Formula	Space group	Functional	Computed absorption edge offset above Eg [eV]	Optical absorption edge at 10 μm⁻¹ (direct transitions only) [eV]	Direct-transition absorption coefficient α(589 nm) [per μm]	Ideal PCE at 0.5 μm absorber thickness (direct transitions only) [%]
RbLiNpSe3	Cmcm	r2SCAN+rVV10 shifted to the HSE06 gap	0.17	2.72	0.67	19.1
Na4Ag2BiAs	Amm2	r2SCAN shifted to the HSE06 gap	0.37	1.56	33	25.2
NaLi2Bi3S6	C2/m	r2SCAN shifted to the HSE06 gap+SOC	0.13	2.17	7.3	28.6
NaUSb2S6	R3	r2SCAN+rVV10 shifted to the HSE06 gap	0.17	2.47	0.42	18.1
Cs3Ce2PuTe6	C2/m	r2SCAN+rVV10 shifted to the HSE06 gap	0.33	3.50	0.00	5.4
PbNiUO6	P312	r2SCAN+U shifted to the HSE06 gap	0.12	3.11	0.00	11.1
NiIn2Se4	P1	r2SCAN+rVV10 shifted to the HSE06 gap	0.14	2.34	4.3	23.7
Bi2GaS4Cl	C2/m	r2SCAN+rVV10 shifted to the HSE06 gap	0.34	3.06	0.00	12.0